Computed values

Task: estimate the PBE0 result for Ca3Si2O4(CN2)3 in P-31m.
Answer: formation energy -1.52 eV/atom